First-principles data

F-covered α-quartz SiO2(0001) at 9.7 F nm⁻², etch step (*O)2SiF2 + CF3(g) → (*O)SiF2(CF3) + *O• (CF3• breaking the Si-O back bond, from the Si side), 1.44 nm² slab cell by transition-state theory on RPBE//r2SCAN+rVV10 (remark: r2SCAN+rVV10 missed its lab check on barriers; semilocal DFT tends to lower or remove radicals' barriers) -> log10 of the gas-surface reaction rate per open site in s⁻¹ at 1 Torr and 25 °C, gas phase as the initial state -48.6, log10 of the gas-surface reaction rate per open site in s⁻¹ at 1 Torr and 250 °C, gas phase as the initial state -27.2, log10 of the gas-surface reaction rate per open site in s⁻¹ at 1 Torr and 600 °C, gas phase as the initial state -15.5
clean m-HfO2(001), F atom (bonded to 2 Hf of the surface; F-surface Hf 2.11 to 2.12 Å) of reacted hexafluorobutadiene (split into C4F4 (on Hf and O) and 2 × F (on Hf)), 0.95 nm⁻² coverage by PBEsol ΔSCF on r2SCAN+rVV10 geometries (remark: its lab check passed, but had no case like this; the surface is metastable, as it has a lower form; other products may be lower) -> F 1s BE (vs. E_vac of the adsorbate-free surface, one-point calibration to experiment) 690.72 eV
sapphire (Al2O3), oxygen-site fluorine neighboring aluminum-site yttrium (F_O–Y_Al), charge 0, spin 1/2, about C1 symmetry, nucleus: Al with 5 O at 1.78 to 2.11 Å, 2.73 Å from the atom with the most spin by DD-PBE0 on HSE06 geometries (remark: this charge is never the stable one) -> ²⁷Al nuclear quadrupole coupling constant (NQCC) -13.5 MHz, local spin population from Voronoi analysis 0.303 electrons
single Pd adatom at a square-microfacet (A-type) step on the Ir(111) surface by RPBE (remark: the same calculation in r2SCAN+rVV10 missed its lab check on barriers) -> upper-terrace diffusion barrier (hopping) 0.172 eV, Ed for hopping along the lower side of the step edge 0.577 eV, activation energy for hopping down over the step edge, starting at the upper edge 0.378 eV, EES (hopping), descent saddle relative to terrace saddle 0.095 eV